Simulation summary

SrSe(100) covered by AlInN₂(010) [wurtzite (10-10)] by r²SCAN+rVV10 with HSE06 band edges => VBM of AlInN₂ relative to SrSe 0.282 eV, CBM of AlInN₂ relative to SrSe -0.143 eV
P63mc GaN(10-10) on P63mc AlN(10-10) by r²SCAN+rVV10 with HSE06 band edges => VBM of GaN relative to AlN 0.785 eV, CBM of GaN relative to AlN -1.66 eV; vs experiment: the interface of AlN with GaN: valence band offset 0.6 eV (GaN's edge is the higher, film, GaN/AlN order, SiC or Al2O3 substrate, XPS), conduction band offset 1.75 eV (in size, approximate value)
AlN(101̄0) with a Ta₂AlC(0001) overlayer, lattice match 4 by r²SCAN+rVV10 (remark: this method failed a lab check: work of separation) => W_sep 2.93 J m-2
LiRhO₂(101̄4) covered by La₂O₂S(0001) by r²SCAN+rVV10 with HSE06 band edges => VBM of La₂O₂S relative to LiRhO₂ -0.499 eV, CBM of La₂O₂S relative to LiRhO₂ 0.202 eV
3R-CuGaO₂ by DFT-r2SCAN => shear elastic modulus 66 GPa, E 177 GPa
BaTe(100) with a Ta(100) overlayer by r²SCAN+rVV10 => minimum distance across the interface d_min 2.93 angstrom, interfacial dipole shift 1.29 eV
Fm-3m Cu(111) on P-3m1 MgO2H2(0001) by r²SCAN+rVV10 (remark: this method failed a lab check: work of separation) => W_sep 0.434 J m-2
Ca2 O4 Sn1 [Pbam] by DFT-r2SCAN => ion-clamped dielectric constant (r²SCAN) 3.66